DFT results

DFT (r2SCAN) run on InAs [F-43m], [100] compression with full transverse and shear relaxation finished: transverse strain along [010] at 12% compressive strain = 4.8 %, transverse strain along [010] at 14% compressive strain = 5.6 %, transverse strain along [010] at 16% compressive strain = 6.5 %, transverse strain along [010] at 18% compressive strain = 7.4 %, transverse strain along [010] at 20% compressive strain = 8.3 %, transverse strain along [010] at 22% compressive strain = 9.2 %
HSE06-D3(BJ)//r2SCAN+rVV10 run on amorphous Si3N4 with 4.3 NH2 and 4.3 NH per nm², etch step (*N)3Si(NH2) + HF(g) → (*N)2SiF(NH2) + *NH (HF breaking the Si-N back bond), at the Si that starts bonded to N at 1.73, N at 1.73, N at 1.79 and N at 1.79 Å, whose 1.79 Å bond breaks, 1.16 nm² cell (remark: r2SCAN+rVV10 missed its lab check on barriers; a higher saddle may lie on the way; its edge-sharing tetrahedra may be unusually reactive; one patch of a glass that a learned potential made; one site of one small amorphous model; the product has a lower form; the surface is metastable, as it has a lower form) finished: reverse barrier = 1.72 eV
harmonic transition-state theory on r2SCAN+rVV10//rev-vdW-DF2 run on SiHCl3* → SiCl3* + H* on Ru/Si-terminated RuSi(110) (CsCl-type) with 7.2 Cl per nm² already adsorbed, slab area 0.97 × 10⁻¹⁴ cm² per cell (remark: the same calculation in rev-vdW-DF2 missed its lab check on clean surfaces' barriers; the layer rearranges into a higher form than its reference, and a lower one may exist; a lower path may have been missed; DFT didn't follow the whole path; may be too fast, as any rise to the separated fragments isn't counted) finished: log10 of the forward rate constant in s⁻¹ at 200 °C = 1.2, log10 of the forward rate constant in s⁻¹ at 300 °C = 3.0, log10 of the forward rate constant in s⁻¹ at 400 °C = 4.3, log10 of the reactive sticking probability at 300 °C, assuming no blocking by the layer = -9.7
DFT (r2SCAN) run on BAs [F-43m], B-site Fe at the 30° As-core Shockley partial, Burgers vector 1/6⟨112⟩, line along ⟨110⟩, glide plane (111), core structure: glide set, with its core atoms paired along the line, one defect per 13.5 Å of line finished: nearest-neighbor distance of Fe in bulk, q = -1 = 2.26 Å, Löwdin atomic charge on Fe in the bulk (q = -1) = 0.81 e, Hirshfeld μ(Fe), bulk site, charge state -1 = 3.03 μ_B